First-principles data

r²SCAN predicts that La2Mg6Ag (C2/m) has an elastic constant (C11) of 78.9 GPa, an elastic constant (C12) of 17.3 GPa, an elastic constant (C13) of 21.5 GPa, an elastic constant (C22) of 78.9 GPa, an elastic constant (C23) of 29.0 GPa and an elastic constant (C33) of 72.4 GPa.
r²SCAN predicts that monoclinic TbNi2B2 (terbium nickel boride) (C2/c) has an elastic constant (C46) of -18.6 GPa.
r²SCAN predicts that tetragonal Hf-Ti-Mo-Au compound HfTiMoAu (P4mm) has an elastic constant (C11) of 253 GPa, an elastic constant (C12) of 131 GPa, an elastic constant (C13) of 122 GPa, an elastic constant (C33) of 225 GPa, an elastic constant (C44) of 40.0 GPa and an elastic constant (C66) of 40.4 GPa.
r²SCAN+U predicts that cubic CaMnF6 (calcium manganese fluoride) (Fm-3m) has an elastic constant (C11) of 167 GPa, an elastic constant (C12) of 13.2 GPa and an elastic constant (C44) of 9.7 GPa.